Computed values

formula  space group  system  theory  remark  surface energy [J m⁻²]  observed
Fe1 Mn1 Ni1 Pt1  P4mm  (110)-oriented surface, 5.7-Å-thick slab  MACE-MPA-0 (machine-learned potential)  -  1.90  -
ordered TiSi$_{0.5}$Ge$_{0.5}$  C2/m  (010)-oriented surface, 3.7-Å-thick slab  DFT (r2SCAN)  doubtful: it includes the strain energy of another functional's geometry  1.71  -
L10 NiCu  P4/mmm  (101) surface, 12.0 Å film  DFT (LDA)  -  2.13  -
Mg2CdZnS4  R-3m  (11-20) surface, 5.5 Å film  SevenNet-0 (machine-learned potential)  -  0.79  -
Co1 Mn2 Pd1  P4/mmm  (110)-oriented surface, 8.3-Å-thick slab  DFT (r2SCAN)  doubtful: it includes the strain energy of another functional's geometry  2.03  -
As1 In6 P2 Sb3  P31m  (10-10)-oriented surface, 13.4-Å-thick slab  DFT-PBE  -  0.30  -
wurtzite AlP  -  (11-20)-oriented surface, 15.5-Å-thick slab  DFT-PBE  -  0.82  -
Ga5 Mo2  P4/mbm  (100)-oriented surface, 13.7-Å-thick slab  DFT (LDA)  doubtful: it includes the strain energy of another functional's geometry  1.83  -
Al1 N3 Sc1 Y1  P3m1  (11-20)-oriented surface, 9.5-Å-thick slab  DFT-PBE  doubtful: it includes the strain energy of another functional's geometry  1.81  -
Ge5 Si1 Ta3  C2  (001)-oriented surface, 20.3-Å-thick slab  PET-OMAD-S (machine-learned potential)  -  1.67  -
Ag2 Sr1  Imma  (110)-oriented surface, 8.2-Å-thick slab  AM05  doubtful: it includes the strain energy of another functional's geometry  0.91  -
zinc-blende GaAs  F-43m  (110) surface, 10.0 Å film  DFT (r2SCAN)  doubtful: it includes the strain energy of another functional's geometry  0.72  surface energy = 0.86 J/m² (zinc-blende, (110) face)
hexagonal InN  -  (11-20)-oriented surface, 3.5-Å-thick slab  PET-MAD-S 1.6 (machine-learned potential)  -  1.27  -
Sr  Fm-3m  (001)-oriented surface, 15.0-Å-thick slab  DFT-PBE  -  0.34  -
baddeleyite-type TiO$_2$  P2$_1$/c  (001)-oriented surface, 10.0-Å-thick slab  DFT-PBE  doubtful: the cells may differ in a second way, such as a distortion that only some of them made, so their differences needn't come from the stated change  0.52  TiO2 (rutile, P42/mnm): mean surface energy = 2.2 J/m² (calorimetry)
CrB-type CaSi  Cmcm  (001) surface, 5.8 Å film  DFT (r2SCAN)  doubtful: it includes the strain energy of another functional's geometry  0.97  -
Al2 As3 Ga3 Sb2  R3m  (11-20)-oriented surface, 8.3-Å-thick slab  PET-OMat-S (machine-learned potential)  -  0.49  -
Ti4Al2CN  P-3m1  (10-10) surface, 5.3 Å film  DFT-PBEsol  doubtful: it includes the strain energy of another functional's geometry  2.75  -
Hf1 O4 Si1  F-43m  (110)-oriented surface, 11.7-Å-thick slab  DFT-PBE  -  1.50  -
O2 Si1  I-4  (110)-oriented surface, 18.8-Å-thick slab  BKS (force field)  doubtful  2.47  O2 Si1 (phase not stated): mean surface energy = 0.287 J/m²
Cd1 Hg4 Se4 Te1  Imm2  (010)-oriented surface, 4.5-Å-thick slab  DFT-PBE  -  0.10  -
hcp Ru  P63/mmc  (10-10) surface, 4.7 Å film  DFT-PBEsol  -  3.24  -
Al5 Cd1  P2/m  (001)-oriented surface, 14.4-Å-thick slab  DFT-PBE  -  0.78  -
L12 Pt3Mn  Pm-3m  (111) surface, 11.3 Å film  DFT-PBE  -  1.64  -
As1 Bi1 Lu1 Y1  R3m  (11-20)-oriented surface, 6.3-Å-thick slab  PET-OMAD-S (machine-learned potential)  -  1.08  -
Al2 As1 Ga1 Sb2  P3m1  (11-20)-oriented surface, 8.6-Å-thick slab  LAK  doubtful: it includes the strain energy of another functional's geometry  0.61  -
hexagonal Laves phase Be$_2$Fe  -  (10-10)-oriented surface, 10.8-Å-thick slab  DFT-PBEsol  -  3.24  -
ceria (CeO2)  Fm-3m  (111) surface, 6.3 Å film  PBE+D3(BJ)  -  1.00  CeO2 (Fm-3m): mean surface energy = 1.16 J/m² (surface enthalpy, anhydrous surface, averaged over facets, calorimetry on nanoparticles)
Ge2 Ni2 Sr1  I4/mmm  (100)-oriented surface, 8.3-Å-thick slab  vdW-DF-C09  doubtful: it includes the strain energy of another functional's geometry  1.43  -
ordered Hf$_{0.5}$Ti$_{0.5}$O$_2$  C2/m  (001)-oriented surface, 13.0-Å-thick slab  PET-OMat-S (machine-learned potential)  -  1.15  -
Mn2 S3 Zn1  Immm  (001)-oriented surface, 21.4-Å-thick slab  PET-OMat-S (machine-learned potential)  not the ground state  0.58  -
Ag2 Co1 Cu1  C2/m  (010)-oriented surface, 8.0-Å-thick slab  EAM (force field)  -  1.28  -